When tetragonal Ta3In intermetallic (P4/mmm) (under biaxial strain of +1.2% in the (100) plane) is calculated with MS2, the density of states N(E) averaged over approximately EF ± 0.2 eV is 0.547 states/eV per atom, the mean Fermi velocity ⟨vF⟩ is 3.681 10⁵ m/s, the energy relative to the unstrained structure is 3.784 meV atom⁻¹ and the mean in-plane normal stress in the tension-positive convention is 2.762 GPa.